First-principles data

When strontium calcium tin telluride (Sr2CaSnTe4) [P2/m] is calculated with r2SCAN + SOC, the r2SCAN-calculated gap including spin-orbit effects is 1.90 eV. We ran r2SCAN + SOC on rubidium palladium selenide (RbPd2Se3) [R-3m] and found that its r2SCAN-calculated gap including spin-orbit effects is 0.72 eV. We ran r2SCAN + SOC on calcium silver scandium selenide (Ca2AgScSe4) [P2/m] and found that its r2SCAN-calculated gap including spin-orbit effects is 0.68 eV. When K2SrP4O12 [I-4] is calculated with r2SCAN + SOC, the r2SCAN-calculated gap including spin-orbit effects is 6.54 eV.